DFT results

r2SCAN predicts that PdCoMn4Mo6 (I4/mmm) has a V/N of 13.5 Å^3/atom.
WC gives V6In2N (Fm-3m) a V/N of 13.6 Å^3/atom.
PBEsol gives Zr3Co4Zn (R-3m) (remark: without LO-TO splitting) a highest optical phonon frequency at Γ of 230 cm^-1.
N12 gives MgGa2SnN4 (I-42m) an electron effective mass of 0.15 m_0.
PBEsol gives CsRbH4N2 (Pm) a V/N of 16.0 Å^3/atom.
PBEsol gives Ga3AlAsN3 (Pm) an E_form of -0.37 eV atom⁻¹.
SevenNet-l3i5 (machine-learned potential) predicts that HfNb3CN3 (Amm2) has an E_form of -1.09 eV atom⁻¹.
HSE06 predicts that BaPtO3 (Cmcm) (on the lattice of SrPtO3) has a calculated lowest direct bandgap of 2.455 eV.
PBEsol predicts that Mg4Sr4SiGe3 (Pm) has a transverse sound velocity vt of the polycrystalline aggregate of 2.987 km/s and a θD^el of 335.6 K.
PET-OMat-S (machine-learned potential) predicts that Au2K2RbCsP2 (Pm) has a compression modulus of 16 GPa.
PBEsol predicts that GaSrB2S5O (P1) has an E_form of -0.97 eV atom⁻¹.
PBEsol gives YMg2 (Fd-3m) a D(E) averaged from about 0.2 eV below to about 0.2 eV above EF of 1.191 states/eV per atom, a direction-averaged Drude plasma frequency of 3.556 eV and a ⟨ρλ⟩ (orientational average) of 13.46 10⁻¹⁶ Ω m².
PBEsol predicts that TlCdInI6 (P312) has a calculated VBM–CBM gap of 1.22 eV.
DD-r2SCANH predicts that ZnLiPO4 (I-4) has a calculated lowest direct bandgap of 9.611 eV.
HISS gives HfTi2FeOs2Al6 (Imm2) a ΔH_mix relative to HfTi2Os3Al6 (Imm2) and HfTi2Fe3Al6 (Imm2) of -16.39 meV per atom.
PBEsol predicts that C54 TiGe2 (Fddd) (+0.5% biaxial strain in the (001) plane) (remark: without LO-TO splitting) has a highest optical phonon frequency at Γ of 317 cm^-1.
PBEsol gives Ga4InP2Sb3 (R3m) (at 1 GPa) (remark: without LO-TO splitting) a highest optical phonon frequency at Γ of 353 cm^-1.
PET-OMAD-S (machine-learned potential) predicts that B2Al4AsSb5 (P3m1) (+2.25% shear strain between [0001] and [1-100]) has an energy relative to the unstrained structure of 0.988 meV per atom and a shear stress of 0.588 GPa.
r2SCAN predicts that AlIn4P4Sb (Imm2) (uniaxially strained by +1.5% along [010], zero transverse strain) has an energy relative to the unstrained structure of 2.157 meV per atom and an applied uniaxial stress (σ > 0 for tension) of 1.732 GPa.
HSE06 predicts that TiMo2Se6 (C2/m) (in the unit cell of Zr2TiSe6) has a D(E) averaged from about 0.2 eV below to about 0.2 eV above EF of 0.261 states/eV per atom.
HSE06 predicts that RhNb2 (I4/mcm) has a calculated VBM–CBM gap of 0.00 eV.
rev-vdW-DF2 predicts that Mg2CdAu3Zn2 (Immm) (remark: doubtful: it includes the strain energy of another functional's geometry) has an E_form of -0.34 eV atom⁻¹.
PBEsol predicts that Pt2Ir2Ca4C3N (Fmmm) has a D(E) averaged from about 0.4 eV below to about 0.4 eV above EF of 0.418 states/eV per atom, a Hill shear modulus of 50.22 GPa, a VRH Young's modulus of 129.5 GPa, a Poisson's ratio (Voigt–Reuss–Hill average) of 0.289, an isotropic aggregate VP of 4.572 km/s and a transverse sound velocity vt of the polycrystalline aggregate of 2.490 km/s.
LDA gives Pb4GeSn3 (Amm2) a D(E) averaged from about 0.2 eV below to about 0.2 eV above EF of 0.126 states/eV per atom.